DFT results

formula  space group  case  theory  VBM depth below vacuum [eV]
(010)-oriented monoclinic B4NP2As surface  Cm  6.1 Å film  HSE06  6.14
(11-20)-oriented hexagonal BaCeN2 surface  P63/mmc  9.1 Å film  r²SCAN  1.76
(110)-oriented monoclinic PbHfO3 surface  C2/m  14.9 Å film  PBEsol  4.94
RhGaSe3  -  nanosheet  HSE12s  6.11